First-principles data

We ran MS1 on RbIO3 in Pmn21 (remark: doubtful: it includes the strain energy of another functional's geometry) and found that its E<sub>f</sub> is -1.06 eV per atom.
When CsY2Br7 in Cmmm is calculated with LAK (remark: doubtful: it includes the strain energy of another functional's geometry), the E<sub>f</sub> is -2.28 eV per atom.
We ran optB88-vdW on SrZn2Sb2O8 in P-3 (remark: doubtful: it includes the strain energy of another functional's geometry) and found that its E<sub>f</sub> is -1.61 eV per atom.
When rhombohedral MgAsSe<sub>3</sub> in R-3, No. 148 is calculated with rev-vdW-DF2, the E<sub>f</sub> is -0.50 eV per atom.
When tetragonal HfTaSi in P4/mbm, No. 127 is calculated with MACE-MPA-0 (machine-learned potential), the E<sub>f</sub> is -0.64 eV per atom.
When tetragonal Ti<sub>3</sub>Se in I-4, No. 82 is calculated with SevenNet-l3i5 (machine-learned potential), the E<sub>f</sub> is -0.72 eV per atom.
We ran SevenNet-0 (machine-learned potential) on NaHF2 in Pnnm and found that its E<sub>f</sub> is -2.25 eV per atom. In the lab, NaHF2 (R-3m) shows a formation enthalpy of -915.1 kJ/mol (298 K).
We ran r²SCAN+rVV10 on tetragonal Ag<sub>3</sub>InAl<sub>2</sub>Se<sub>6</sub> in I-4, No. 82 (remark: doubtful: it includes the strain energy of another functional's geometry) and found that its E<sub>f</sub> is -0.64 eV per atom.
When monoclinic ordered AlP<sub>0.8</sub>Sb<sub>0.2</sub> in Cm, No. 8 is calculated with PET-OMat-S (machine-learned potential), the E<sub>f</sub> is -0.50 eV per atom.
When tetragonal TaGa<sub>2</sub>Al in I4/mmm, No. 139 is calculated with r²SCAN+SOC, the E<sub>f</sub> is -0.22 eV per atom.
When tetragonal ordered In<sub>0.125</sub>Ga<sub>0.875</sub> in I4/mmm, No. 139 is calculated with r²SCAN+D3(BJ), the E<sub>f</sub> is 0.14 eV per atom.
When tetragonal ordered W<sub>0.75</sub>Mo<sub>0.25</sub> in P4/nmm, No. 129 is calculated with r2SCAN meta-GGA, the E<sub>f</sub> is 0.00 eV per atom.
We ran DFT (PBEsol) on tetragonal CaPt<sub>3</sub>P in I4mm, No. 107 and found that its E<sub>f</sub> is -0.87 eV per atom.
When monoclinic Y<sub>8</sub>C<sub>4</sub>Bi in C2/m, No. 12 is calculated with HSE06 hybrid DFT (remark: doubtful: it includes the strain energy of another functional's geometry), the E<sub>f</sub> is -0.45 eV per atom.
We ran r²SCAN+SOC on tetragonal MgPd<sub>8</sub> in I4/mmm, No. 139 and found that its E<sub>f</sub> is -0.23 eV per atom.
When tetragonal Mg<sub>2</sub>Rh<sub>2</sub>Zn in P4/mbm, No. 127 is calculated with HSE06 hybrid DFT (remark: doubtful: it includes the strain energy of another functional's geometry), the E<sub>f</sub> is -0.55 eV per atom.
We ran DFT (PBEsol) on orthorhombic InSn<sub>5</sub> in Cmmm, No. 65 (remark: doubtful: it relaxed to a cell whose proportions differ from the given one's by over 8%) and found that its E<sub>f</sub> is -0.01 eV per atom.
When cubic MnRuNiGa in F-43m, No. 216 is calculated with HSE06 hybrid DFT (remark: doubtful: it includes the strain energy of another functional's geometry), the E<sub>f</sub> is -0.40 eV per atom.
We ran HSE06 hybrid DFT on RhPdBi4 in P4/mmm (remark: doubtful: it includes the strain energy of another functional's geometry) and found that its E<sub>f</sub> is -0.32 eV per atom.
We ran DFT-LDA on cubic TiRuRhIn in F-43m, No. 216 (remark: doubtful: it includes the strain energy of another functional's geometry) and found that its E<sub>f</sub> is -0.56 eV per atom.
We ran MACE-MPA-0 (machine-learned potential) on rhombohedral ordered Ta<sub>0.75</sub>Nb<sub>0.25</sub>S<sub>2</sub> in R-3m, No. 166 (remark: doubtful: it includes the strain energy of another functional's geometry) and found that its E<sub>f</sub> is -1.02 eV per atom.
When tetragonal ScZr<sub>3</sub>Cu<sub>4</sub> in P4/mmm, No. 123 is calculated with HSE06 hybrid DFT (remark: doubtful: it includes the strain energy of another functional's geometry), the E<sub>f</sub> is -0.10 eV per atom.
We ran MS-PBEl on tetragonal BaAg<sub>3</sub>In in I4mm, No. 107 (remark: doubtful: it includes the strain energy of another functional's geometry) and found that its E<sub>f</sub> is -0.24 eV per atom.
We ran SCAN+rVV10 on Bi4Se3O4 in Amm2 (remark: doubtful: it includes the strain energy of another functional's geometry) and found that its E<sub>f</sub> is -0.83 eV per atom.